Computed values

Crystal; Symmetry; Theory; Result
MnGe2Se4; R-3m; r2SCAN+rVV10; "single-crystal elastic constant C11 110 GPa; single-crystal elastic constant C12 34.6 GPa; single-crystal elastic constant C13 18.2 GPa; single-crystal elastic constant C33 51.7 GPa; single-crystal elastic constant C44 12.1 GPa; single-crystal elastic constant C14 0.4 GPa"
TmSm₂Rb₃Te₆; C2/m; r2SCAN+rVV10; formation energy from the elements -1.65 eV atom⁻¹
Pt₆Fe₅Cr; Cmmm; r2SCAN meta-GGA; "modulus of the Cr atomic spin moment with SO coupling 3.13 μB; modulus of the Fe atomic spin moment with SO coupling 3.27 μB; modulus of the Pt atomic spin moment with SO coupling 0.32 μB; spin contribution to the total magnetic moment with SOC 14.28 μB per formula unit"
IrNiCe₂; P2₁/m; r2SCAN meta-GGA; density of states at the Fermi level with spin-orbit coupling 1.66 per eV per atom